DFT results

Q: What does r²SCAN+rVV10 shifted to the HSE06 gap give for SrMg₂Bi₂ in I4/mmm, No. 139?
A: The long-wavelength index of refraction is 3.79, the high-frequency dielectric constant is 14.4, the refractive index n (λ = 589 nm) is 4.62, the long-wavelength birefringence is 0.750, the Δn at 589 nm is 0.633 and the direct absorption onset at α = 1 μm⁻¹ is 0.84 eV.

Task: estimate the r²SCAN+U shifted to the HSE06 gap result for PrMnGeO₅ in P1̄, No. 2.
Answer: long-wavelength index of refraction 1.98, high-frequency dielectric constant 3.93, refractive index n (λ = 589 nm) 2.03, long-wavelength birefringence 0.175, Δn at 589 nm 0.211 and V-number 25

Task: estimate the r²SCAN+rVV10 shifted to the HSE06 gap result for SrReCl₆ in R3̄, No. 148.
Answer: long-wavelength index of refraction 1.92, high-frequency dielectric constant 3.69, refractive index n (λ = 589 nm) 1.99, long-wavelength birefringence 0.006, Δn at 589 nm 0.013 and V-number 17

Task: estimate the r²SCAN shifted to the HSE06 gap result for SrZn₂F₆ in C2/m, No. 12.
Answer: long-wavelength index of refraction 1.44, high-frequency dielectric constant 2.06, refractive index n (λ = 589 nm) 1.44, long-wavelength birefringence 0.009, Δn at 589 nm 0.009 and V-number 95

Q: What does r²SCAN+rVV10 shifted to the HSE06 gap give for C₈H₂₀BiCuI₅N in P1̄, No. 2?
A: The long-wavelength index of refraction is 2.02, the high-frequency dielectric constant is 4.09, the refractive index n (λ = 589 nm) is 2.13, the long-wavelength birefringence is 0.069, the Δn at 589 nm is 0.106 and the V-number is 12.

Experimentally, AlN (P63mc) has a refractive index of 2.15 (at 413.3 nm) and an electronic permittivity of 4.6.
Task: estimate the r²SCAN shifted to the HSE06 gap result for AlN in R3m, No. 160.
Answer: long-wavelength index of refraction 2.00, high-frequency dielectric constant 4.01, refractive index n (λ = 589 nm) 2.04, long-wavelength birefringence 0.016, Δn at 589 nm 0.018 and V-number 42

Q: What does r²SCAN shifted to the HSE06 gap + spin-orbit coupling give for TlAcI in P3̄m1, No. 164?
A: The long-wavelength index of refraction is 3.61, the high-frequency dielectric constant is 13.0, the refractive index n (λ = 589 nm) is 3.53, the long-wavelength birefringence is 0.697, the Δn at 589 nm is 0.195 and the direct absorption onset at α = 1 μm⁻¹ is 0.73 eV.

Q: What does r²SCAN+rVV10 shifted to the HSE06 gap give for C₂₃H₃₂N₄ in P1, No. 1?
A: The long-wavelength index of refraction is 1.77, the high-frequency dielectric constant is 3.12, the refractive index n (λ = 589 nm) is 1.82, the long-wavelength birefringence is 0.161, the Δn at 589 nm is 0.183 and the V-number is 17.